| Compound | Case | Method | Single-grain lattice thermal conductivity κl (a axis, 100 nm grain) [W/mK] | Lattice thermal conductivity κL of an individual 100 nm crystallite along the b axis [W/mK] | Lattice thermal conductivity along the c axis within a single 100 nm grain [W/mK] |
|---|---|---|---|---|---|
| cristobalite-type BAsO4 | calculated at 300 K | r2SCAN meta-GGA | 22 | 22 | 17 |